[r2SCAN+U] CaMnMo2O8 (space group I-4m2, no. 119): average electron effective mass = 1.60 m_e
[DFT-r2SCAN] Hg2F5 (space group P-1, no. 2): average electron effective mass = 6.30 m_e
[r2SCAN+U] CuFeCm2O6 (space group P21/c, no. 14): average electron effective mass = 2.10 m_e
[r2SCAN+rVV10] FeS6F2 (space group P-1, no. 2): average electron effective mass = 1.10 m_e